Calculated properties

Ge-doped polar orthorhombic ZrO2 (Pca2₁) with Ge on 6.25% of cation sites, (001) film at 0% biaxial strain, one quasi-random Zr30Ge2O64 cell, uniform polarization reversal through the tetragonal structure / r2SCAN+rVV10 / saddle-point volume per cation site: 33.91 Å^3 / theoretical band gap Eg (at the transition state): 4.5 eV
P21/c Hf0.5Zr0.5O2 with 12.5% of the cations replaced by Ga, charge-balanced by O vacancies at 3.12% site concentration, clamped to the polar phase's (001) plane at +2% biaxial strain, in its own lowest orientation, one quasi-random Hf14Zr14Ga4O62 cell / r2SCAN+rVV10 / volume/cation: 34.45 Å^3 / average in-plane normal stress, (σ1 + σ2)/2, tension positive: 1.1 GPa
rock salt AlN with Mg on 4.17% of the cation sites and Sn on 4.17% of the cation sites, stress-free, one quasi-random Al44Mg2Sn2N48 cell / r2SCAN+rVV10 / volume/cation: 16.91 Å^3
Nb/N co-substituted polar orthorhombic ZrO2, Nb at 12.5% of the cation sublattice and N at 6.25% of the anion sublattice, stress-free, one quasi-random Zr28Nb4O60N4 cell / r2SCAN+rVV10 / volume/cation: 33.61 Å^3 / d_polar, anion average, referenced to fluorite sites: 0.287 Å